DFT results

At the r2SCAN with semicore states level, an O atom (bonded to 1 In and 2 Ga at 1.86 to 2.12 Å) in a-InGaZnO4 (low density, 4.75 g/cc) (defect-free, melt-quenched sample 1) (remark: such values missed their lab check; a learned potential made the glass) shows a quadrupole coupling C_Q of ¹⁷O of 5.04 MHz.